[PBE0] α-B₆O: formation enthalpy = -0.7 eV/atom
[revPBE+D3] S₃SnTl₂ (C2/m, no. 12) (remark: D3 may have made this false): formation enthalpy = -0.5 eV/atom